## CdS (cadmium(II) sulfide) (space group F-43m, No. 216), shear plane (111), shear direction [1-10], remaining stresses zero
r2SCAN results
lowest vibrational frequency of a small supercell strained 31.5% in shear (rigid translations removed, imaginary shown as negative): 1.05 THz